First-principles data

Crystal & Space group & measured & Method & Result \\
\hline
Ba2Nb15O32 (10-14) surface & R-3 & - & r2SCAN meta-GGA & E_surf 1.20 J m-2 \\
CuCd2InS4 & I-42m & - & r2SCAN meta-GGA & electron DOS mass 0.12 m_0; hole DOS mass 1.64 m_0; minimum energy separation to the next conduction band for states near the CBM 2.06 eV; effective electron mass m_n* in the direction of lowest mass 0.13 m_0; effective electron mass m_n* in the direction of largest mass 0.13 m_0; splitting between the spin-up and spin-down conduction band minima 0.00 eV \\
Ir2Pt & P-3m1 & - & r2SCAN meta-GGA & computed band gap 0.00 eV \\
Al5Ni & I4/mcm & - & r2SCAN meta-GGA & ΔH_f -0.25 eV per atom \\
KMo3Se3 & P6_3/m & - & r2SCAN meta-GGA & computed band gap 0.00 eV \\
D8m pentatungsten trisilicide (2 1 1) surface & - & - & DFT-LDA & work function 4.81 eV \\
BiO3Zn & R3 & - & HSE06 hybrid DFT & computed lowest direct bandgap 2.28 eV \\
Pb3(PO4)2 & C2/c & density 7.38 g/cm³ (low-temperature monoclinic, single crystal, directly measured density) & HSE06 hybrid DFT & computed lowest direct bandgap 5.10 eV; computed SOC-corrected band gap 4.60 eV; mass density 6.65 g/cm^3; energy relative to competing phases 12 meV atom⁻¹ \\
InTi2W & Fm-3m & - & r2SCAN meta-GGA & elastic shear modulus 52 GPa; E-modulus 141 GPa \\
Ga7AlMo8O32 & Fmm2 & - & r2SCAN+U & bulk elastic modulus 222 GPa \\
CaNiO6Te & P312 & - & r2SCAN+U & bulk elastic modulus 119 GPa \\
Cu2GaInS3Se & P1 & - & r2SCAN meta-GGA & ΔH_f -0.64 eV per atom \\